{"formula": "tetragonal Ag₃Sn intermetallic", "sg": "I4/mmm, #139", "case": "(100) face, film 6.3 angstroms in thickness", "xc": "PET-MAD-S 1.6 (machine-learned potential)", "surface energy [J/m2]": 0.8}
{"formula": "tetragonal PtAu₄Ag₄ intermetallic", "sg": "I4/mmm, #139", "case": "(001) face, film 6.2 angstroms in thickness", "xc": "DFT (r2SCAN)", "surface energy [J/m2]": 1.1}
{"formula": "NaAg2Cl3", "sg": "I4/mmm", "case": "(100) surface, 9.7 Å film", "xc": "DFT (PBEsol)", "surface energy [J/m2]": 0.3}
{"formula": "orthorhombic ordered PbS₀.₆Se₀.₂Te₀.₂(100)", "sg": "Imm2, #44", "case": "film 8.5 angstroms in thickness", "xc": "DFT-LDA", "remark": "doubtful: it includes the strain energy of another functional's geometry", "surface energy [J/m2]": 0.4}
{"formula": "Ti2WCu", "sg": "P4/mmm", "case": "(110) surface, 4.5 Å film", "xc": "EAM (force field)", "surface energy [J/m2]": 1.7}
{"formula": "LaInOSe2", "sg": "P4/nmm", "case": "(100) surface, 8.2 Å film", "xc": "PBEsol+D3(BJ)", "surface energy [J/m2]": 0.9}
{"formula": "La2Co2Ge2N", "sg": "C2/m", "case": "(010) surface, 9.8 Å film", "xc": "DFT-LDA", "remark": "doubtful: it includes the strain energy of another functional's geometry", "surface energy [J/m2]": 1.6}
{"formula": "tetragonal niobium gallium antimonide Nb₄GaSb₂(101)", "sg": "I4/mcm, #140", "case": "film 11.2 angstroms in thickness", "xc": "GAM", "remark": "doubtful: it includes the strain energy of another functional's geometry", "surface energy [J/m2]": 1.9}
{"formula": "rhombohedral Pt₃Zn₂ intermetallic", "sg": "R3̄m, #166", "case": "(0001) face, film 10.6 angstroms in thickness", "xc": "DFT (PBEsol)", "surface energy [J/m2]": 1.3}
{"formula": "tetragonal ThAsS(101)", "sg": "P4/nmm, #129", "case": "film 3.6 angstroms in thickness", "xc": "SG4", "remark": "doubtful: it includes the strain energy of another functional's geometry", "surface energy [J/m2]": 1.0}
{"formula": "hexagonal yttrium tin nitride Y₂SnN(112̄0)", "sg": "P6₃/mmc, #194", "case": "film 8.7 angstroms in thickness", "xc": "PET-OMat-S (machine-learned potential)", "surface energy [J/m2]": 0.9}
{"formula": "Ag3Cu", "sg": "P-6m2", "case": "(11-20) surface, 8.4 Å film", "xc": "HSEsol", "remark": "doubtful: it includes the strain energy of another functional's geometry", "surface energy [J/m2]": 1.1}